erbium iron fluoride (ErFeF6) [Fm-3m, No. 225] by PET-OMat corrected by r²SCAN => difference between the highest and lowest linear thermal expansion coefficients along the crystallographic axes over 300–800 K, from molecular dynamics with a DFT-corrected machine-learning potential 0.0 10⁻⁶/K